gas-phase fragmentation of GeH₂(OH₂)⁺ to H⁺ and neutral GeH(OH₂) by ωB97M-V//ωB97X-D3(BJ) (remark: not checked against measurements) → dissociation energy at 0 K 8.71 eV
dissociation of gaseous SbBr₂(NH₂)⁻ into SbBr₂⁻ and NH₂ by ωB97M-V//ωB97X-D3(BJ) (remark: not checked against measurements; a ground state's spin is unsure) → dissociation energy at 0 K 2.64 eV
gas-phase dissociation Hacac⁺ → CH3C(O)CHC(CH2)OH⁺ (rearranged) + H, parent molecule: acetylacetone (enol) by ωB97M-V//ωB97X-D3(BJ) (remark: not checked against measurements) → dissociation energy at 0 K 3.60 eV
gas-phase dissociation CF3CHFCF3⁻ (much stretched) → CF3CHCF3 + F⁻, parent molecule: 1,1,1,2,3,3,3-heptafluoropropane by ωB97M-V//ωB97X-D3(BJ) (remark: not checked against measurements) → dissociation energy at 0 K 1.47 eV